Compound; Case; Theory; QTAIM charge of the reacting O atom in the transition state [e]; QTAIM charge of the reacting Si atom in the transition state [e]
α-cristobalite SiO2(101) surface with 2.4 trimethylsiloxy groups/nm² and 2.4 OH/nm²; etch step (*O)Si(CH3)3 + HF(g) + HF(g) → *OH + HF(g) + SiF(CH3)3(g) (HF breaking the last Si-O back bond, with a second HF as the proton's relay), 1.63 nm² cell; r2SCAN+rVV10; -1.54; 3.01